Calculated properties

Compound & Space group & System & Functional & Remark & Surface energy [J/m2] \\
\hline
(110) W$_3$V$_3$N$_4$ surface & P4mm & 6.1 Å thick film & rev-vdW-DF2 & doubtful: it includes the strain energy of another functional's geometry & 2.09 \\
(10$\bar{1}$0) AuV$_6$ surface & R$\bar{3}$ & 9.7 Å thick film & r2SCAN+D3(BJ)-ATM+SOC & doubtful: it includes the strain energy of another functional's geometry & 2.82 \\
(110) Ni$_2$MgH$_3$ surface & Cmce & 6.0 Å thick film & r2SCAN meta-GGA & - & 1.13 \\
(010) InWO$_4$ surface & P2$_1$/c & 7.2 Å thick film & PET-OMat-S (machine-learned potential) & - & 1.18 \\
Si3C & Cmcm & (001) surface, 5.0 Å film & Tersoff (force field) & doubtful: the cell isn't fully relaxed & 1.42 \\
(001) Rh$_4$Ir$_5$ surface & Immm & 11.4 Å thick film & DFT-LDA & doubtful: it includes the strain energy of another functional's geometry & 3.76 \\
(10$\bar{1}$1) Cr$_6$YGe$_6$ surface & P6/mmm & 11.6 Å thick film & DFT (PBEsol) & - & 1.95 \\
(001) MgSrGe surface & Pnma & 12.7 Å thick film & r2SCAN+D3(BJ) & - & 0.92 \\